Calculated properties

Task: estimate the hybrid DFT (HSE06) result for a vacant Zn site in Cd2ZnO3 (space group Imm2, orthorhombic).
Answer: transition level above valence band (+2/0) 0.60 eV, transition level below conduction band (+2/0) 0.66 eV, transition level above valence band (0/-2) 1.25 eV and transition level below conduction band (0/-2) 0.01 eV

Q: What does DD-RSH-CAM give for a F-for-O substitution in anti-Ruddlesden-Popper Ca4Sb2O?
A: The transition level above valence band (+1/0) is 1.73 eV and the transition level below conduction band (+1/0) is 0.00 eV.

Q: What does r²SCAN with HSE06 band edges give for interstitial Zn in diamond cubic Si (space group Fd-3m) (remark: further charges may be stable)?
A: The transition level above valence band (+1/0) is 0.87 eV and the transition level below conduction band (+1/0) is 0.28 eV.

Q: What does r²SCAN with HSE06 band edges give for a Ta interstitial defect in Si2(CN2)N2 (space group Aea2, orthorhombic) (remark: further charges may be stable)?
A: The transition level above valence band (0/-1) is 3.02 eV, the transition level below conduction band (0/-1) is 2.75 eV, the transition level above valence band (-1/-3) is 5.41 eV and the transition level below conduction band (-1/-3) is 0.36 eV.

Q: What does r²SCAN with HSE06 band edges give for the O self-interstitial in B-type Sc2O3 (space group C2/m, monoclinic)?
A: The transition level above valence band (+2/+1) is 0.77 eV, the transition level below conduction band (+2/+1) is 4.46 eV, the transition level above valence band (+1/0) is 0.86 eV, the transition level below conduction band (+1/0) is 4.37 eV, the transition level above valence band (0/-2) is 2.24 eV and the transition level below conduction band (0/-2) is 2.99 eV.

Q: What does r²SCAN+rVV10 with HSE06 band edges give for Te on Zn's site in Zn2TeSe (space group I-42d)?
A: The transition level above valence band (+2/+1) is 0.21 eV, the transition level below conduction band (+2/+1) is 2.07 eV, the transition level above valence band (+1/0) is 0.75 eV, the transition level below conduction band (+1/0) is 1.53 eV, the transition level above valence band (0/-1) is 1.52 eV and the transition level below conduction band (0/-1) is 0.76 eV.

Q: What does DD-RSH-CAM give for antisite Sn on the Al sublattice in CuAlSnSe4 (space group I-4, tetragonal)?
A: The transition level above valence band (+1/-1) is 1.79 eV and the transition level below conduction band (+1/-1) is 0.19 eV.

Q: What does r²SCAN with HSE06 band edges give for a Se-for-P substitution in BaGe2P2 (space group P4_2mc, tetragonal)?
A: The transition level above valence band (+1/0) is 1.24 eV and the transition level below conduction band (+1/0) is 0.01 eV.